First-principles data

the reaction Rh(C2H4)2(acac)* → Rh(CH3C(O)CHC(CH2)O)(C2H4)2* + H* on Rh(211) precovered with 11.2 H per nm², 1.78 nm² cell, acac: acetylacetonate; harmonic transition-state theory on rev-vdW-DF2 (remark: this method missed its lab check on clean surfaces' barriers; any barrier to entering the layer is left out; may be too fast, as any rise to the separated fragments isn't counted); log10 of the reactive sticking coefficient at 300 °C, neglecting site blocking by the layer: 0.0
HCHO(ads) → CH2(ads) + O(ads) on Ru(0001) with 2.9 nm⁻² of preadsorbed trimethylenemethane, 1.02 nm² cell, tmm: trimethylenemethane; harmonic transition-state theory on RPBE//rev-vdW-DF2 (remark: any barrier to entering the layer is left out); log10 of the reactive sticking coefficient at 300 °C, neglecting site blocking by the layer: -15.8